Q: What does DFT (PBEsol) give for tin on the thallium site in cubic F6 Na1 Rb2 Tl1 [Fm3̄m] (1-in-4 replacement)?
A: The substitutional energy is -2.17 eV.

Q: What does BEEF-vdW give for a 2D sheet of orthorhombic Nb1 Ni1 Te5 [Cmcm] (2 ML) (remark: doubtful)?
A: The DOS within ~0.2 eV of EF is 0.284 states/eV per atom.

Q: What does r²SCAN+SOC give for orthorhombic Cu2 Mg1 S2 Se2 Si1 [Fmm2]?
A: The electron band mass is 0.23 mₑ.

Q: What does DFT (PBEsol) give for tetragonal Ga2 La1 Y1 [P4/mmm]?
A: The C13 is 52.86 GPa, the C33 is 93.50 GPa, the C44 is 50.06 GPa, the Hill-averaged Poisson ratio is 0.280, the polycrystalline longitudinal elastic wave velocity vl is 4.135 km s⁻¹ and the shear sound speed (polycrystalline) is 2.286 km s⁻¹.

Q: What does HSE06 hybrid DFT give for orthorhombic Al2 Au3 [Pnma] (remark: doubtful)?
A: The DOS within ~0.4 eV of EF is 0.186 states/eV per atom.

Q: What does DFT (PBEsol) give for rhombohedral Ge1 Pt2 Si1 Ti2 [R3m]?
A: The bulk modulus B0 is 173 GPa.

Q: What does r2SCAN meta-GGA give for lithium on the silver site in tetragonal Ag4 Au4 Pd1 [I4/mmm] (1-in-12 replacement)?
A: The unit cell dimension a is 8.679 Å, the cell parameter along the c axis is 4.045 Å, the mean distance between the dopant and its 12 nearest neighbours is 2.864 Å and the change in cell volume per atom is -0.724 %.

Task: estimate the evGW0@r²SCAN result for Cu2I4BrCl [Pm].
Answer: computed bandgap energy 1.35 eV

Q: What does DFT (PBEsol) give for the (100) surface of Fe2PdNi [I4/mmm] (3.6 Å film)?
A: The E_surf is 2.30 J m-2.

Q: What does PET-OMat-S (machine-learned potential) give for a (1 1 0)-oriented surface of tetragonal Fe1 Zn4 Zr5 [P4/mmm] (9.2 Å thick film)?
A: The E_surf is 1.52 J m-2.

Q: What does PET-OMat-S (machine-learned potential) give for a neutral magnesium-site vacancy in cubic Ag1 Cu1 Mg1 Y1 [F4̄3m] (32-atom supercell, elemental reference states)?
A: The E_f is 1.72 eV.

Task: estimate the HSEsol+SOC result for a (0 1 0)-oriented surface of monoclinic Pb5 S1 Te4 [C2/m] (9.0 Å thick film).
Answer: E_vac − E_CBM 3.88 eV

Q: What does r2SCAN meta-GGA give for Cd substituting for Mn (next to 4 Co and 4 Mn) in Mn2CoAl [F-43m] (1 in 16) (remark: doubtful: the run may have ended in a false, metastable or unconverged electronic or spin state)?
A: The substitutional energy is 1.29 eV.

Q: What does PBE0-1/3 give for bromine on the iodine site (site 2 of 2) in rhombohedral Bi1 I6 In1 Rb2 [R3] (1-in-24 replacement)?
A: The computed maximum gap around the Fermi energy is 3.093 eV and the computed HOMO-LUMO gap is 3.093 eV.

Task: estimate the WC result for a (0 1 0)-oriented surface of orthorhombic Hf1 N5 Ti2 Zr2 [Immm] (8.9 Å thick film).
Answer: E_vac − EF 2.30 eV

Task: estimate the HSE06 hybrid DFT result for a (101̄0)-oriented surface of hexagonal Ni2 Sn1 Zr1 [P6₃/mmc] (7.3 Å thick film).
Answer: E_vac − EF 3.76 eV